Calculated properties

DSH gives SrCdBiF [P4/nmm] (+1% [110] uniaxial strain) a computed lowest direct band-gap energy E_dir of 1.070 eV.
HSE gives pyroxene-type BiGaO₃ (-1.2% [001] uniaxial strain) a computed lowest direct band-gap energy E_dir of 3.215 eV.
rev-vdW-DF2 gives Mg2LuAg [F-43m] an E_form of -0.11 eV atom⁻¹.
MACE-MPA-0 (machine-learned potential) gives Pd₂P₄S₅O₇ [P1] a bulk modulus B of 34 GPa.
r2SCAN+SOC gives HfPdCuGa2 [I-4m2] an electronic DOS in a window of about ±0.2 eV centered on the Fermi energy of 0.619 states/eV per atom.
HSE predicts that Mg₂Bi₂AsP [C2] has an E_form of -0.24 eV atom⁻¹.
HSE12s gives FrGaTe₂ [P6₃/mmc] a computed band-gap energy of 0.44 eV.
rev-vdW-DF2 gives InGa4P2Sb3 [R3m] an electronic DOS in a window of about ±0.2 eV centered on the Fermi energy of 0.036 states/eV per atom.